Computed values

[DFT-r2SCAN] Au3GeP7 (P21/m): DOS at the Fermi level (SOC included) = 0.07 per eV per atom
[DFT-r2SCAN] TiPtCuAu (I-4m2): avg. Bader charge (Ti) = 1.59 e, avg. Bader charge (Pt) = -0.94 e, avg. Bader charge (Cu) = 0.09 e, avg. Bader charge (Au) = -0.74 e
[DFT-r2SCAN] Hf3Ti3Sn (P63/m): Ti NQCC (absolute value) = 3.25 MHz, maximum titanium nuclear quadrupole resonance (NQR) frequency = 0.627 MHz, tin electric field gradient (V_zz) = -1.27 ×10²¹ V/m², EFG asymmetry parameter η at the Sn site = 0.03
[DFT-r2SCAN] V2Ru3Pd3 (Pmmm): avg. Bader charge (V) = 1.23 e, avg. Bader charge (Ru) = -0.31 e, avg. Bader charge (Pd) = -0.51 e